DFT results

compound & symmetry & method & result \\
\hline
Mn2Fe2BSb2 & I4/m & DFT-r2SCAN & cell volume per atom 15 Å³ per atom \\
MgGaCrO$_{4}$(103) surface & Imma & DFT-r2SCAN & surface energy per unit area 1.9 J m⁻² \\
CdZn$_{2}$Cl$_{5}$ & C2/m & r2SCAN+rVV10 & modulus of elasticity in shear 10 GPa; Young's modulus 25 GPa \\
PbCdTeO$_{6}$ & P-31c & DFT-r2SCAN & bulk elastic modulus 115 GPa \\